Relaxed structures from a DFT study of these cases:
- tricarbonyl(trimethylenemethane)ruthenium adsorbed on a full inhibitor layer of butanethiol (bound by BuSH → C4H9S* + H*; 2.5 per nm²) on bare TiC(100)
- the reaction Ru(tmm)(CO)3 → Ru(tmm)(CO)2* + CO* (Ru(tmm)(CO)3 = tricarbonyl(trimethylenemethane)ruthenium) at a full inhibitor layer of butanethiol (bound by BuSH → C4H9S* + H*; 2.5 per nm²) on bare TiC(100)
- the reaction [C4H9S]* + Ru(tmm)(CO)3 → [C4H9S]Ru(tmm)(CO)2* + CO (Ru(tmm)(CO)3 = tricarbonyl(trimethylenemethane)ruthenium) at a full inhibitor layer of butanethiol (bound by BuSH → C4H9S* + H*; 2.5 per nm²) on bare TiC(100)
- tricarbonyl(trimethylenemethane)ruthenium adsorbed on a full inhibitor layer of butanethiol (bound by BuSH → C4H9S* + H*; 2.5 per nm²), less one molecule per cell, on bare TiC(100)
- the reaction Ru(tmm)(CO)3 → Ru(tmm)(CO)2* + CO* (Ru(tmm)(CO)3 = tricarbonyl(trimethylenemethane)ruthenium) at a full inhibitor layer of butanethiol (bound by BuSH → C4H9S* + H*; 2.5 per nm²), less one molecule per cell, on bare TiC(100)
- the reaction [C4H9S]* + Ru(tmm)(CO)3 → [C4H9S]Ru(tmm)(CO)2* + CO (Ru(tmm)(CO)3 = tricarbonyl(trimethylenemethane)ruthenium) at a full inhibitor layer of butanethiol (bound by BuSH → C4H9S* + H*; 2.5 per nm²), less one molecule per cell, on bare TiC(100)

They can include metastable forms and reference structures, such as a clean host or a free molecule. Learned potentials proposed many of the starting structures, and made any amorphous part.

A slab (C64H30S3Ti52), relaxed in r2SCAN+rVV10 with the first 52 atoms held:
149
Lattice="11.0156 0 0 0 11.0156 0 0 0 25" pbc="T T F"
C 0 0 6
Ti 2.118 0.424 6
C 4.237 0.847 6
Ti 6.355 1.271 6
C 8.473 1.695 6
Ti 10.592 2.118 6
C 1.695 2.542 6
Ti 3.813 2.966 6
C 5.931 3.389 6
Ti 8.05 3.813 6
C 10.168 4.237 6
Ti 1.271 4.66 6
C 3.389 5.084 6
Ti 5.508 5.508 6
C 7.626 5.931 6
Ti 9.745 6.355 6
C 0.847 6.779 6
Ti 2.966 7.203 6
C 5.084 7.626 6
Ti 7.203 8.05 6
C 9.321 8.473 6
Ti 0.424 8.897 6
C 2.542 9.321 6
Ti 4.66 9.745 6
C 6.779 10.168 6
Ti 8.897 10.592 6
Ti 0 0 8.16
C 2.118 0.424 8.16
Ti 4.237 0.847 8.16
C 6.355 1.271 8.16
Ti 8.473 1.695 8.16
C 10.592 2.118 8.16
Ti 1.695 2.542 8.16
C 3.813 2.966 8.16
Ti 5.931 3.389 8.16
C 8.05 3.813 8.16
Ti 10.168 4.237 8.16
C 1.271 4.66 8.16
Ti 3.389 5.084 8.16
C 5.508 5.508 8.16
Ti 7.626 5.931 8.16
C 9.745 6.355 8.16
Ti 0.847 6.779 8.16
C 2.966 7.203 8.16
Ti 5.084 7.626 8.16
C 7.203 8.05 8.16
Ti 9.321 8.473 8.16
C 0.424 8.897 8.16
Ti 2.542 9.321 8.16
C 4.66 9.745 8.16
Ti 6.779 10.168 8.16
C 8.897 10.592 8.16
C 0.002 0.003 10.323
Ti 2.108 0.443 10.27
C 4.241 0.852 10.335
Ti 6.349 1.253 10.285
C 8.47 1.687 10.325
Ti 10.596 2.12 10.262
C 1.691 2.541 10.313
Ti 3.81 2.963 10.278
C 5.933 3.386 10.333
Ti 8.052 3.805 10.284
C 10.167 4.237 10.321
Ti 1.268 4.65 10.282
C 3.396 5.088 10.335
Ti 5.512 5.504 10.275
C 7.635 5.926 10.328
Ti 9.73 6.356 10.283
C 0.847 6.784 10.348
Ti 2.964 7.18 10.286
C 5.084 7.62 10.341
Ti 7.215 8.046 10.282
C 9.329 8.472 10.341
Ti 0.415 8.906 10.284
C 2.541 9.321 10.341
Ti 4.666 9.761 10.292
C 6.776 10.177 10.333
Ti 8.9 10.602 10.276
Ti 5.149 7.637 12.343
Ti 2.528 9.388 12.335
Ti 11.007 0.05 12.37
Ti 4.166 0.91 12.404
Ti 8.526 1.707 12.367
Ti 1.678 2.545 12.378
Ti 5.942 3.389 12.36
Ti 10.178 4.177 12.361
Ti 3.371 5.006 12.395
Ti 7.634 5.885 12.391
Ti 0.851 6.738 12.372
Ti 9.297 8.53 12.396
Ti 6.856 10.137 12.402
C 2.117 0.441 12.514
C 10.592 2.115 12.511
C 3.795 2.97 12.496
C 8.061 3.789 12.494
C 1.262 4.633 12.491
C 7.204 8.069 12.493
C 4.664 9.733 12.508
C 8.918 10.594 12.51
C 6.371 1.291 12.625
C 5.517 5.477 12.576
C 9.751 6.332 12.595
C 2.979 7.214 12.633
C 0.424 8.911 12.562
H 5.799 5.814 13.613
H 0.615 9.129 13.647
H 4.334 9.639 13.573
S 5.939 0.636 14.238
S 2.562 6.59 14.266
S 9.124 6.649 14.255
H 5.459 3.371 14.652
H 5.296 7.928 14.667
H 10.957 5.169 14.789
H 7.74 1.909 15.16
H 2.955 8.779 15.24
C 10.131 5.576 15.383
C 6.697 1.786 15.463
C 3.29 7.765 15.49
H 3.302 2.339 15.552
C 5.981 3.128 15.59
C 4.798 7.685 15.619
H 6.729 3.913 15.738
H 9.478 4.756 15.694
H 7.316 8.834 15.749
H 5.094 6.658 15.862
H 0.18 7.244 16.201
H 6.685 1.23 16.406
H 2.81 7.486 16.433
H 5.038 9.673 16.39
C 3.787 2.201 16.521
H 4.137 1.167 16.561
C 10.667 6.357 16.568
C 4.93 3.192 16.698
H 4.524 4.209 16.719
C 6.876 8.595 16.72
C 5.356 8.657 16.654
H 1.444 5.197 16.769
H 7.212 7.591 16.995
H 9.841 6.721 17.19
H 3.036 2.327 17.304
C 0.604 5.505 17.404
H 7.274 9.296 17.456
H 4.918 8.437 17.635
H 5.419 3.036 17.667
H 0.099 4.58 17.703
H 1.602 7.175 18.372
C 1.116 6.232 18.639
H 1.842 5.628 19.187
H 0.299 6.473 19.322

A slab (C71H36O3RuS3Ti52), relaxed in r2SCAN+rVV10 with the first 52 atoms held:
166
Lattice="11.0156 0 0 0 11.0156 0 0 0 27.5" pbc="T T F"
C 0 0 6
Ti 2.118 0.424 6
C 4.237 0.847 6
Ti 6.355 1.271 6
C 8.473 1.695 6
Ti 10.592 2.118 6
C 1.695 2.542 6
Ti 3.813 2.966 6
C 5.931 3.389 6
Ti 8.05 3.813 6
C 10.168 4.237 6
Ti 1.271 4.66 6
C 3.389 5.084 6
Ti 5.508 5.508 6
C 7.626 5.931 6
Ti 9.745 6.355 6
C 0.847 6.779 6
Ti 2.966 7.203 6
C 5.084 7.626 6
Ti 7.203 8.05 6
C 9.321 8.473 6
Ti 0.424 8.897 6
C 2.542 9.321 6
Ti 4.66 9.745 6
C 6.779 10.168 6
Ti 8.897 10.592 6
Ti 0 0 8.16
C 2.118 0.424 8.16
Ti 4.237 0.847 8.16
C 6.355 1.271 8.16
Ti 8.473 1.695 8.16
C 10.592 2.118 8.16
Ti 1.695 2.542 8.16
C 3.813 2.966 8.16
Ti 5.931 3.389 8.16
C 8.05 3.813 8.16
Ti 10.168 4.237 8.16
C 1.271 4.66 8.16
Ti 3.389 5.084 8.16
C 5.508 5.508 8.16
Ti 7.626 5.931 8.16
C 9.745 6.355 8.16
Ti 0.847 6.779 8.16
C 2.966 7.203 8.16
Ti 5.084 7.626 8.16
C 7.203 8.05 8.16
Ti 9.321 8.473 8.16
C 0.424 8.897 8.16
Ti 2.542 9.321 8.16
C 4.66 9.745 8.16
Ti 6.779 10.168 8.16
C 8.897 10.592 8.16
C 0.002 0.001 10.321
Ti 2.115 0.42 10.294
C 4.246 0.846 10.346
Ti 6.354 1.257 10.29
C 8.467 1.691 10.324
Ti 10.605 2.126 10.272
C 1.693 2.548 10.319
Ti 3.808 2.984 10.313
Ti 8.045 3.806 10.299
C 10.171 4.241 10.325
Ti 1.281 4.645 10.297
C 3.399 5.082 10.333
Ti 5.489 5.492 10.296
C 7.634 5.928 10.333
Ti 9.744 6.362 10.287
C 0.841 6.783 10.34
Ti 2.967 7.198 10.294
C 5.083 7.625 10.326
Ti 7.208 8.043 10.28
C 9.327 8.469 10.322
Ti 0.419 8.901 10.286
C 2.536 9.325 10.306
Ti 4.662 9.751 10.289
C 6.778 10.178 10.315
Ti 8.9 10.603 10.274
C 5.929 3.385 10.359
Ti 5.086 7.628 12.342
Ti 11.007 0.048 12.363
Ti 4.171 0.897 12.389
Ti 8.528 1.713 12.37
Ti 1.692 2.539 12.435
Ti 5.928 3.394 12.447
Ti 10.182 4.187 12.38
Ti 7.63 5.894 12.377
Ti 0.91 6.743 12.37
Ti 9.288 8.532 12.389
Ti 2.535 9.323 12.409
Ti 6.84 10.12 12.388
C 2.109 0.459 12.466
C 10.584 2.118 12.5
C 3.799 2.961 12.506
C 8.069 3.804 12.487
C 1.272 4.66 12.482
Ti 3.342 5.096 12.503
C 5.517 5.51 12.527
C 2.964 7.212 12.456
C 7.194 8.065 12.462
C 4.635 9.733 12.529
C 8.913 10.589 12.481
C 9.761 6.339 12.617
C 0.437 8.905 12.583
C 6.374 1.281 12.664
H 5.592 5.671 13.627
H 0.016 8.945 13.622
H 4.998 9.48 13.557
S 9.163 6.845 14.234
S 6.231 0.547 14.29
C 2.394 9.854 14.537
H 8.551 0.919 14.737
H 10.887 4.418 14.7
O 1.649 2.228 14.849
O 5.888 3.51 14.85
S 3.102 5.62 15.129
H 0.399 6.875 15.088
H 6.075 7.084 15.096
H 3.798 7.873 15.059
C 7.649 1.059 15.343
C 10.487 6.401 15.431
H 7.537 2.106 15.613
C 2.361 2.784 15.581
C 5.005 3.473 15.618
O 2.254 10.249 15.597
H 10.167 2.229 15.74
C 10.693 4.924 15.659
C 4.006 7.066 15.771
H 8.657 4.231 15.884
C 5.503 6.931 16.022
H 0.628 4.822 16.19
H 7.557 10.113 16.167
C 9.607 4.2 16.433
H 5.729 5.919 16.37
H 10.178 6.906 16.352
C 7.699 0.115 16.538
H 8.074 7.93 16.493
C 10.036 2.762 16.684
Ru 3.509 3.763 16.661
H 3.503 7.336 16.705
H 5.79 8.952 16.702
H 8.713 0.142 16.952
C 5.988 7.936 17.061
H 5.697 0.589 17.207
H 10.997 2.73 17.2
H 9.313 2.227 17.292
H 9.437 4.715 17.387
C 7.464 7.761 17.384
C 6.69 0.43 17.644
H 7.662 6.744 17.733
H 7.093 2.558 17.908
H 5.395 7.819 17.975
H 7.802 8.454 18.157
C 2.105 4.487 18.293
H 1.97 5.563 18.274
H 6.601 10.569 18.292
H 1.209 3.895 18.438
C 4.492 4.763 18.434
C 7.083 1.633 18.492
C 3.52 2.552 18.526
H 4.381 5.84 18.463
H 2.653 1.908 18.618
C 3.353 3.958 18.736
H 5.48 4.378 18.658
H 4.473 2.097 18.753
H 8.077 1.495 18.923
H 6.392 1.779 19.323

A slab (C70H36O2RuS3Ti52), relaxed in r2SCAN+rVV10 with the first 52 atoms held:
164
Lattice="11.0156 0 0 0 11.0156 0 0 0 27.5" pbc="T T F"
C 0 0 6
Ti 2.118 0.424 6
C 4.237 0.847 6
Ti 6.355 1.271 6
C 8.473 1.695 6
Ti 10.592 2.118 6
C 1.695 2.542 6
Ti 3.813 2.966 6
C 5.931 3.389 6
Ti 8.05 3.813 6
C 10.168 4.237 6
Ti 1.271 4.66 6
C 3.389 5.084 6
Ti 5.508 5.508 6
C 7.626 5.931 6
Ti 9.745 6.355 6
C 0.847 6.779 6
Ti 2.966 7.203 6
C 5.084 7.626 6
Ti 7.203 8.05 6
C 9.321 8.473 6
Ti 0.424 8.897 6
C 2.542 9.321 6
Ti 4.66 9.745 6
C 6.779 10.168 6
Ti 8.897 10.592 6
Ti 0 0 8.16
C 2.118 0.424 8.16
Ti 4.237 0.847 8.16
C 6.355 1.271 8.16
Ti 8.473 1.695 8.16
C 10.592 2.118 8.16
Ti 1.695 2.542 8.16
C 3.813 2.966 8.16
Ti 5.931 3.389 8.16
C 8.05 3.813 8.16
Ti 10.168 4.237 8.16
C 1.271 4.66 8.16
Ti 3.389 5.084 8.16
C 5.508 5.508 8.16
Ti 7.626 5.931 8.16
C 9.745 6.355 8.16
Ti 0.847 6.779 8.16
C 2.966 7.203 8.16
Ti 5.084 7.626 8.16
C 7.203 8.05 8.16
Ti 9.321 8.473 8.16
C 0.424 8.897 8.16
Ti 2.542 9.321 8.16
C 4.66 9.745 8.16
Ti 6.779 10.168 8.16
C 8.897 10.592 8.16
C 0.002 0.001 10.319
Ti 2.11 0.438 10.282
C 4.243 0.849 10.339
Ti 6.353 1.256 10.292
C 8.466 1.689 10.326
Ti 10.603 2.124 10.273
C 1.691 2.545 10.321
Ti 3.808 2.983 10.314
Ti 8.044 3.805 10.3
C 10.169 4.24 10.327
Ti 1.278 4.646 10.297
C 3.398 5.083 10.335
Ti 5.493 5.493 10.297
C 7.633 5.927 10.333
Ti 9.743 6.363 10.29
C 0.84 6.781 10.338
Ti 2.972 7.184 10.288
C 5.085 7.623 10.325
Ti 7.208 8.042 10.284
C 9.332 8.47 10.327
Ti 0.418 8.901 10.278
C 2.539 9.325 10.316
Ti 4.666 9.756 10.283
C 6.774 10.176 10.318
Ti 8.901 10.6 10.277
C 5.928 3.383 10.358
Ti 5.088 7.629 12.344
Ti 2.538 9.323 12.334
Ti 11.012 0.039 12.365
Ti 4.163 0.893 12.386
Ti 8.527 1.707 12.374
Ti 1.689 2.537 12.437
Ti 5.927 3.39 12.446
Ti 10.179 4.184 12.379
Ti 7.627 5.892 12.383
Ti 0.905 6.746 12.368
Ti 9.291 8.531 12.398
Ti 6.838 10.117 12.395
C 2.119 0.426 12.475
C 10.583 2.112 12.504
C 3.793 2.96 12.504
C 8.066 3.801 12.488
C 1.27 4.65 12.48
Ti 3.339 5.093 12.505
C 5.512 5.502 12.537
C 2.957 7.226 12.454
C 7.188 8.064 12.467
C 4.646 9.732 12.509
C 8.917 10.585 12.489
C 9.758 6.333 12.615
C 0.429 8.901 12.557
C 6.369 1.277 12.666
H 5.669 5.722 13.62
H 0.666 9.102 13.637
H 4.418 9.56 13.593
S 9.151 6.851 14.228
S 6.198 0.523 14.284
H 8.512 0.9 14.741
H 10.882 4.428 14.709
O 1.654 2.206 14.867
O 5.874 3.516 14.858
H 5.861 7.314 14.999
S 3.018 5.649 15.106
H 0.362 6.88 15.123
H 3.533 7.961 15.127
C 7.609 1.049 15.344
C 10.448 6.4 15.447
H 7.494 2.099 15.598
C 2.349 2.796 15.587
C 4.981 3.51 15.615
H 10.166 2.222 15.722
C 10.66 4.924 15.668
H 8.628 4.201 15.837
C 3.835 7.133 15.778
C 5.348 7.073 15.942
H 0.583 4.825 16.22
H 5.639 6.051 16.205
H 7.504 10.118 16.196
C 9.564 4.182 16.41
H 10.117 6.899 16.363
H 7.937 7.949 16.424
C 7.659 0.123 16.552
Ru 3.482 3.814 16.65
C 10.011 2.75 16.666
H 5.683 9.058 16.705
H 3.368 7.307 16.752
H 8.676 0.143 16.958
C 5.859 8.023 17.019
H 5.668 0.631 17.229
H 10.964 2.734 17.198
H 9.287 2.202 17.26
C 7.332 7.794 17.321
H 9.362 4.69 17.362
C 6.662 0.462 17.661
H 7.496 6.766 17.655
H 7.088 2.588 17.906
H 5.272 7.881 17.933
H 7.704 8.465 18.098
C 2.086 4.53 18.296
H 1.931 5.603 18.268
H 6.565 10.609 18.319
C 4.475 4.844 18.399
H 4.351 5.92 18.421
C 7.076 1.668 18.496
C 3.535 2.622 18.527
H 1.203 3.924 18.458
H 2.678 1.967 18.641
H 5.469 4.473 18.617
C 3.349 4.028 18.725
H 4.496 2.184 18.75
H 8.074 1.524 18.917
H 6.396 1.825 19.334

A slab (C67H26O3RuS2Ti52), relaxed in r2SCAN+rVV10 with the first 52 atoms held:
151
Lattice="11.0156 0 0 0 11.0156 0 0 0 25" pbc="T T F"
C 0 0 6
Ti 2.118 0.424 6
C 4.237 0.847 6
Ti 6.355 1.271 6
C 8.473 1.695 6
Ti 10.592 2.118 6
C 1.695 2.542 6
Ti 3.813 2.966 6
C 5.931 3.389 6
Ti 8.05 3.813 6
C 10.168 4.237 6
Ti 1.271 4.66 6
C 3.389 5.084 6
Ti 5.508 5.508 6
C 7.626 5.931 6
Ti 9.745 6.355 6
C 0.847 6.779 6
Ti 2.966 7.203 6
C 5.084 7.626 6
Ti 7.203 8.05 6
C 9.321 8.473 6
Ti 0.424 8.897 6
C 2.542 9.321 6
Ti 4.66 9.745 6
C 6.779 10.168 6
Ti 8.897 10.592 6
Ti 0 0 8.16
C 2.118 0.424 8.16
Ti 4.237 0.847 8.16
C 6.355 1.271 8.16
Ti 8.473 1.695 8.16
C 10.592 2.118 8.16
Ti 1.695 2.542 8.16
C 3.813 2.966 8.16
Ti 5.931 3.389 8.16
C 8.05 3.813 8.16
Ti 10.168 4.237 8.16
C 1.271 4.66 8.16
Ti 3.389 5.084 8.16
C 5.508 5.508 8.16
Ti 7.626 5.931 8.16
C 9.745 6.355 8.16
Ti 0.847 6.779 8.16
C 2.966 7.203 8.16
Ti 5.084 7.626 8.16
C 7.203 8.05 8.16
Ti 9.321 8.473 8.16
C 0.424 8.897 8.16
Ti 2.542 9.321 8.16
C 4.66 9.745 8.16
Ti 6.779 10.168 8.16
C 8.897 10.592 8.16
Ti 2.105 0.453 10.338
C 4.251 0.852 10.332
Ti 6.367 1.274 10.28
C 8.47 1.704 10.331
Ti 10.6 2.144 10.329
Ti 3.818 2.964 10.286
C 5.931 3.391 10.312
Ti 8.061 3.826 10.286
C 10.164 4.24 10.312
Ti 1.257 4.653 10.302
C 3.392 5.091 10.316
Ti 5.51 5.508 10.262
C 7.63 5.938 10.303
Ti 9.738 6.345 10.27
C 0.845 6.779 10.322
Ti 2.959 7.172 10.285
C 5.082 7.619 10.323
Ti 7.209 8.039 10.261
C 9.323 8.472 10.315
Ti 0.405 8.885 10.288
Ti 4.679 9.754 10.302
C 6.779 10.173 10.327
Ti 8.905 10.604 10.293
C 0.001 0.008 10.378
C 1.685 2.541 10.352
C 2.539 9.316 10.356
Ti 2.548 9.309 12.331
Ti 4.256 0.908 12.436
Ti 8.45 1.741 12.398
Ti 5.943 3.463 12.357
Ti 3.426 5.051 12.394
Ti 7.619 5.933 12.368
Ti 0.795 6.736 12.387
Ti 5.154 7.582 12.356
Ti 9.275 8.457 12.36
Ti 6.828 10.115 12.376
Ti 1.73 2.627 12.477
C 3.828 3.006 12.478
C 8.01 3.853 12.455
Ti 10.121 4.323 12.5
C 1.286 4.675 12.461
C 5.531 5.511 12.491
C 9.733 6.37 12.505
C 7.214 8.047 12.492
C 0.421 8.907 12.547
C 4.684 9.708 12.493
C 8.894 10.572 12.468
Ti 10.941 11.002 12.478
C 2.144 0.397 12.566
C 6.359 1.295 12.591
C 10.53 2.15 12.589
C 2.986 7.202 12.587
H 0.2 8.536 13.58
H 4.78 9.794 13.596
C 2.481 0.759 13.947
C 10.765 2.611 13.966
S 2.523 6.64 14.235
S 6.964 0.989 14.261
O 3.7 0.585 14.379
O 10.169 3.666 14.415
H 5.227 7.801 14.679
H 5.255 2.615 14.784
H 2.874 8.916 15.006
H 9.69 10.637 15.045
Ru 1.024 1.529 15.096
H 0.217 9.661 15.157
H 7.625 3.588 15.307
C 10.746 10.621 15.299
C 6.035 2.135 15.386
C 3.172 7.929 15.383
C 4.667 7.858 15.627
H 7.193 8.979 15.595
C 2.025 2.966 15.723
H 4.873 9.984 15.866
H 5.513 4.719 16.009
H 5.514 1.495 16.101
C 6.959 3.137 16.051
H 4.913 6.929 16.149
O 2.656 3.818 16.182
H 2.613 7.76 16.309
H 9.489 1.685 16.387
C 5.181 9.075 16.396
C 0.114 0.285 16.523
C 6.695 9.054 16.566
H 2.034 10.299 16.623
H 7.698 5.745 16.704
C 10.482 1.518 16.781
H 7.6 2.63 16.778
C 6.152 4.226 16.751
C 1.484 0.177 16.886
H 7.052 9.963 17.053
H 7.016 8.203 17.169
C 7.055 5.243 17.432
H 4.688 9.114 17.374
H 5.471 3.774 17.48
H 10.784 2.119 17.629
H 1.85 0.732 17.741
H 6.475 6.005 17.957
H 7.705 4.76 18.166

A slab (C67H26O3RuS2Ti52), relaxed in r2SCAN+rVV10 with the first 52 atoms held:
151
Lattice="11.0156 0 0 0 11.0156 0 0 0 25" pbc="T T F"
C 0 0 6
Ti 2.118 0.424 6
C 4.237 0.847 6
Ti 6.355 1.271 6
C 8.473 1.695 6
Ti 10.592 2.118 6
C 1.695 2.542 6
Ti 3.813 2.966 6
C 5.931 3.389 6
Ti 8.05 3.813 6
C 10.168 4.237 6
Ti 1.271 4.66 6
C 3.389 5.084 6
Ti 5.508 5.508 6
C 7.626 5.931 6
Ti 9.745 6.355 6
C 0.847 6.779 6
Ti 2.966 7.203 6
C 5.084 7.626 6
Ti 7.203 8.05 6
C 9.321 8.473 6
Ti 0.424 8.897 6
C 2.542 9.321 6
Ti 4.66 9.745 6
C 6.779 10.168 6
Ti 8.897 10.592 6
Ti 0 0 8.16
C 2.118 0.424 8.16
Ti 4.237 0.847 8.16
C 6.355 1.271 8.16
Ti 8.473 1.695 8.16
C 10.592 2.118 8.16
Ti 1.695 2.542 8.16
C 3.813 2.966 8.16
Ti 5.931 3.389 8.16
C 8.05 3.813 8.16
Ti 10.168 4.237 8.16
C 1.271 4.66 8.16
Ti 3.389 5.084 8.16
C 5.508 5.508 8.16
Ti 7.626 5.931 8.16
C 9.745 6.355 8.16
Ti 0.847 6.779 8.16
C 2.966 7.203 8.16
Ti 5.084 7.626 8.16
C 7.203 8.05 8.16
Ti 9.321 8.473 8.16
C 0.424 8.897 8.16
Ti 2.542 9.321 8.16
C 4.66 9.745 8.16
Ti 6.779 10.168 8.16
C 8.897 10.592 8.16
Ti 2.106 0.454 10.34
C 4.253 0.854 10.339
Ti 6.364 1.273 10.278
C 8.468 1.703 10.33
Ti 10.601 2.145 10.326
Ti 3.822 2.963 10.291
C 5.931 3.388 10.316
Ti 8.058 3.825 10.286
C 10.165 4.24 10.308
Ti 1.257 4.653 10.301
C 3.393 5.091 10.318
Ti 5.509 5.506 10.265
C 7.629 5.939 10.302
Ti 9.738 6.346 10.268
C 0.846 6.78 10.32
Ti 2.958 7.174 10.285
C 5.082 7.619 10.324
Ti 7.208 8.039 10.259
C 9.323 8.47 10.312
Ti 0.406 8.886 10.286
Ti 4.68 9.757 10.305
C 6.777 10.174 10.326
Ti 8.903 10.605 10.293
C 0.002 0.009 10.374
C 1.685 2.541 10.352
C 2.539 9.317 10.357
Ti 2.548 9.31 12.332
Ti 8.453 1.742 12.393
Ti 5.949 3.467 12.375
C 8.02 3.856 12.44
Ti 3.424 5.052 12.393
Ti 7.622 5.935 12.364
Ti 0.794 6.737 12.385
Ti 5.152 7.581 12.358
Ti 9.277 8.457 12.356
Ti 6.826 10.106 12.379
Ti 4.257 0.916 12.456
Ti 1.728 2.629 12.477
C 3.826 3.008 12.484
Ti 10.119 4.324 12.492
C 1.288 4.676 12.46
C 5.533 5.514 12.494
C 9.734 6.37 12.501
C 7.213 8.047 12.494
C 0.42 8.909 12.547
C 4.683 9.709 12.496
C 8.9 10.568 12.45
Ti 10.939 11.001 12.474
C 2.139 0.398 12.562
C 6.36 1.308 12.641
C 10.528 2.154 12.59
C 2.985 7.202 12.588
H 0.194 8.538 13.58
H 4.791 9.772 13.6
C 2.454 0.754 13.944
C 10.761 2.621 13.964
S 7.04 0.863 14.25
S 2.495 6.656 14.234
O 3.673 0.566 14.384
O 10.165 3.674 14.413
H 6.061 3.835 14.751
H 5.158 7.831 14.772
H 2.8 8.96 14.961
H 9.645 10.678 15.017
Ru 1.007 1.535 15.101
H 7.692 3.375 15.231
H 0.153 9.679 15.163
C 10.696 10.648 15.291
C 3.077 7.982 15.376
H 5.144 1.68 15.514
C 6.64 3.296 15.521
C 6.221 1.843 15.572
C 2.037 2.953 15.724
C 4.557 7.907 15.695
H 7.1 9.013 15.806
H 4.776 10.034 15.919
H 6.793 5.984 15.962
O 2.693 3.79 16.175
H 4.763 6.983 16.242
H 2.473 7.837 16.276
H 9.443 1.737 16.364
C 0.051 0.313 16.518
H 6.61 1.357 16.473
C 5.04 9.128 16.476
H 8.214 5.253 16.7
C 6.539 9.091 16.742
H 1.954 10.297 16.653
C 10.432 1.553 16.767
C 6.431 4.033 16.841
C 7.135 5.383 16.81
C 1.415 0.186 16.903
H 5.362 4.15 17.039
H 6.873 9.995 17.255
H 6.813 8.238 17.363
H 4.49 9.186 17.422
H 10.734 2.15 17.618
H 6.84 3.427 17.657
H 6.951 5.952 17.723
H 1.777 0.739 17.761

A slab (C60H20S2Ti52), relaxed in r2SCAN+rVV10 with the first 52 atoms held:
134
Lattice="11.0156 0 0 0 11.0156 0 0 0 25" pbc="T T F"
C 0 0 6
Ti 2.118 0.424 6
C 4.237 0.847 6
Ti 6.355 1.271 6
C 8.473 1.695 6
Ti 10.592 2.118 6
C 1.695 2.542 6
Ti 3.813 2.966 6
C 5.931 3.389 6
Ti 8.05 3.813 6
C 10.168 4.237 6
Ti 1.271 4.66 6
C 3.389 5.084 6
Ti 5.508 5.508 6
C 7.626 5.931 6
Ti 9.745 6.355 6
C 0.847 6.779 6
Ti 2.966 7.203 6
C 5.084 7.626 6
Ti 7.203 8.05 6
C 9.321 8.473 6
Ti 0.424 8.897 6
C 2.542 9.321 6
Ti 4.66 9.745 6
C 6.779 10.168 6
Ti 8.897 10.592 6
Ti 0 0 8.16
C 2.118 0.424 8.16
Ti 4.237 0.847 8.16
C 6.355 1.271 8.16
Ti 8.473 1.695 8.16
C 10.592 2.118 8.16
Ti 1.695 2.542 8.16
C 3.813 2.966 8.16
Ti 5.931 3.389 8.16
C 8.05 3.813 8.16
Ti 10.168 4.237 8.16
C 1.271 4.66 8.16
Ti 3.389 5.084 8.16
C 5.508 5.508 8.16
Ti 7.626 5.931 8.16
C 9.745 6.355 8.16
Ti 0.847 6.779 8.16
C 2.966 7.203 8.16
Ti 5.084 7.626 8.16
C 7.203 8.05 8.16
Ti 9.321 8.473 8.16
C 0.424 8.897 8.16
Ti 2.542 9.321 8.16
C 4.66 9.745 8.16
Ti 6.779 10.168 8.16
C 8.897 10.592 8.16
C 11.014 0.002 10.325
Ti 2.104 0.438 10.279
C 4.244 0.851 10.338
Ti 6.376 1.269 10.298
C 8.469 1.697 10.326
Ti 10.593 2.129 10.277
C 1.691 2.545 10.316
Ti 3.816 2.97 10.283
C 5.938 3.385 10.33
Ti 8.056 3.812 10.288
C 10.169 4.235 10.313
Ti 1.27 4.654 10.291
C 3.39 5.085 10.333
Ti 5.511 5.504 10.281
C 7.631 5.931 10.313
Ti 9.74 6.349 10.279
C 0.847 6.784 10.334
Ti 2.951 7.183 10.309
C 5.08 7.624 10.346
Ti 7.207 8.037 10.273
C 9.324 8.47 10.323
Ti 0.407 8.894 10.286
Ti 4.674 9.748 10.297
C 6.776 10.17 10.333
Ti 8.899 10.6 10.292
C 2.539 9.318 10.351
Ti 10.998 0.047 12.375
Ti 4.176 0.893 12.362
Ti 8.524 1.733 12.418
Ti 1.684 2.555 12.386
Ti 5.942 3.442 12.379
Ti 10.169 4.237 12.386
Ti 3.413 5.029 12.41
Ti 7.643 5.916 12.38
Ti 0.785 6.727 12.408
Ti 5.15 7.578 12.38
Ti 9.289 8.463 12.373
Ti 2.523 9.378 12.353
Ti 6.832 10.11 12.39
C 2.116 0.437 12.507
C 10.591 2.121 12.506
C 3.811 2.967 12.508
C 8.067 3.83 12.49
C 1.257 4.634 12.492
C 5.532 5.498 12.513
C 9.742 6.347 12.505
C 7.213 8.04 12.508
C 8.909 10.574 12.478
C 6.352 1.292 12.615
C 2.977 7.192 12.598
C 0.421 8.908 12.573
C 4.65 9.737 12.568
H 0.126 9.038 13.649
H 4.802 9.994 13.647
S 6.971 0.866 14.243
S 2.481 6.688 14.245
H 6.222 3.79 14.768
H 5.108 7.903 14.789
H 2.751 9.016 14.917
H 4.879 1.714 15.172
C 3.025 8.052 15.365
C 5.928 1.762 15.48
C 6.41 3.185 15.668
C 4.499 7.982 15.704
H 7.5 3.178 15.787
H 7.06 9.014 15.87
H 4.785 10.1 15.911
H 6.549 5.831 16.25
H 4.694 7.061 16.258
H 2.409 7.933 16.262
H 6.054 1.182 16.399
C 4.993 9.192 16.489
H 4.709 4.096 16.624
C 5.764 3.903 16.848
C 6.483 9.102 16.794
C 6.493 5.207 17.146
H 6.839 9.986 17.328
H 6.704 8.229 17.411
H 4.417 9.284 17.417
H 7.518 5.01 17.469
H 5.785 3.254 17.731
H 5.997 5.781 17.931
